## trigonal Ni₅CuSn₆ (space group P3̄m1, trigonal)
MS2 results
D(E) averaged from about 0.4 eV below to about 0.4 eV above E_F: 0.453 states/eV per atom